| formula | space group | case | functional | remark | result |
|---|---|---|---|---|---|
| RhPd₄Zn₅ | #123 | (101) surface plane, d_slab = 11.9 Å | r2SCAN | - | surface formation energy 1.83 J/m² |
| Co₃PdNi | #160 | (112̄0) surface plane, d_slab = 8.9 Å | PBEsol | - | surface formation energy 2.31 J/m² |
| Sb2S2Te | R3m | Bi substituting for Sb (next to 3 S and 3 Te), 1 in 14 | r²SCAN+D3(BJ) | doubtful: the cells may differ in a second way, such as a distortion that only some of them made, so their differences needn't come from the stated change | substitution energy E_sub -0.57 eV |
| Ag₃TeSe₄ | #31 | (110) surface plane, d_slab = 11.0 Å | PBEsol | - | calculated bandgap energy 0.21 eV |
| Ta₂WN₃ | #157 | Mo-on-Ta substitution, 1 in every 12 substituted | r2SCAN | - | a 5.196 Å; unit-cell parameter c 2.892 Å; average nearest-neighbor distance at the 6-coordinate dopant site 2.170 Å; ΔV/V (per-atom volumes) 0.068 % |
| Al₂AsSb | #26 | (010) surface plane, d_slab = 14.4 Å | r²SCAN+D3(BJ) | doubtful: it includes the strain energy of another functional's geometry | surface formation energy 0.75 J/m² |
| BiAsSe₃ | #160 | 2D form, 1L | r²SCAN+rVV10 | - | IP 5.95 eV |
| Cd₂HgSSe₂ | #156 | - | r²SCAN+SOC | doubtful: the gap is so narrow that the bands may be inverted | conduction-band effective mass 0.05 m_0 |
| Cs6K4CuAgSb4 | P2/m | - | HSE06 | - | calculated bandgap energy 1.58 eV |
| K₄HClBr₂ | #10 | - | r2SCAN | doubtful | hole effective mass m_h* harmonically averaged over directions 5.269 m_0 |
| Zr4Co3Rh3Ni6 | Fmmm | - | PBEsol | - | density 9.449 g/cm^3; average distance from each atom to its closest neighbor 2.609 Å; a 7.534 Å; lattice parameter b 7.598 Å; unit-cell parameter c 14.77 Å; mean separation ⟨d⟩ between rhodium and its 12 closest neighbors 2.686 Å |
| TiZrCN | #160 | F-on-N substitution, 1 in every 7 substituted | PBEsol | - | density of states within about 0.4 eV of the Fermi energy 0.301 states/eV per atom |
| Cd₃Zn₂S₅ | #5 | (100) surface plane, d_slab = 17.9 Å | r²SCAN+D4 | - | conduction band minimum below the vacuum level 4.85 eV |
| Fr₄TlF₅ | #79 | Cl-on-F substitution (5-fold site), 1 in every 15 substituted | PET-MAD-S 1.6 (machine-learned potential) | - | substitution energy E_sub 1.74 eV |
| orthorhombic WP₂ | - | C-on-P substitution (5-fold site), dopant: C, 12.5% | LDA | - | density of states within about 0.4 eV of the Fermi energy 0.253 states/eV per atom |
| In₄AlSb₅ | #119 | - | PET-OMat-S (machine-learned potential) | - | bulk modulus 41 GPa |
| HfNi₄Ga₃ | #123 | - | PBEsol | - | reflectance at 589 nm 48.28 %; refractive index at 193 nm 1.696; imaginary refractive index (193 nm) 2.277 |
| Nb₂PtPd₉ | #123 | neutral Pd vacancy (site 3 of 4), relative to the pure elements, supercell of 24 atoms | rev-vdW-DF2 | doubtful: it includes the strain energy of another functional's geometry | E_f 2.12 eV |
| Mg₂Cu₃P | #194 | Cd-on-Mg substitution, 1 in every 12 substituted | r²SCAN+D3(BJ) | - | density of states within about 0.4 eV of the Fermi energy 0.200 states/eV per atom |
| BaSiF₆ | #225 | (001) surface plane, d_slab = 12.8 Å | LDA | - | IP 8.47 eV |
| In₂Ga₄Te₃S₃ | #8 | 2D form, 2 ML | r²SCAN+D3(BJ) | - | cleavage energy E_cl 0.31 J/m² |
| MgCu₅ | #12 | (100) surface plane, d_slab = 11.6 Å | HSE06 | - | work function Φ 4.15 eV |
| Y6In2NO | Fm-3m | S substituting for N, 25% S | PBEsol | - | density of states within about 0.4 eV of the Fermi energy 0.479 states/eV per atom |
| Ti2PtNiSi2 | R3m | Nb substituting for Ti (10-fold site), 1 in 8 | PET-MAD-S 1.6+D3(BJ) (machine-learned potential) | - | substitution energy E_sub 0.88 eV |
| Cd2Zn3S5 | Cm | Sb substituting for S (next to 4 Zn), 1 in 15 | HLE17 | doubtful | net spin magnetic moment per cell 0.991 Bohr magnetons; maximum atom-resolved spin moment 0.288 Bohr magnetons |
| B1 CdSe | - | Bi-on-Se substitution, 1 in every 16 substituted | PBEsol | - | density of states within about 0.4 eV of the Fermi energy 0.292 states/eV per atom |
| MgCo₂V₂O₈ | #12 | Ge-on-vanadium substitution, 1 in every 4 substituted | r2SCAN | - | a 9.850 Å; lattice parameter b 5.893 Å; unit-cell parameter c 5.753 Å; average nearest-neighbor distance at the 4-coordinate dopant site 1.773 Å; ΔV/V (per-atom volumes) -1.014 % |
| Ag₂SeO₄ | #70 | (001) surface plane, d_slab = 6.3 Å | HISS | - | IP 8.61 eV |
| CdAt2 | R-3m | sheet, 4 layers | PBEsol+D3 | - | conduction-band effective mass 0.13 m_0 |
| Co₃C₂Se₂O₁₀ | #12 | Fe-on-Co substitution (site 1 of 2), 1 in every 6 substituted | HSE06 | doubtful | calculated widest band gap in the vicinity of the Fermi level 2.714 eV |
| Ca₂Pd₄InSn | - | (101̄0)-oriented slab, t ≈ 8 Å, outermost Ca atoms replaced with Sr | PBEsol | - | average distance from each atom to its closest neighbor 2.732 Å; vertical distance between the top and bottom atoms 6.646 Å; nearest-neighbour distance from a substitution site to the rest of the slab 3.031 Å |
| LaCu₂BiO₂Se₂ | #99 | - | OFR2 | - | calculated widest band gap in the vicinity of the Fermi level 0.223 eV; calculated energy separation between the highest filled and lowest empty states 0.223 eV |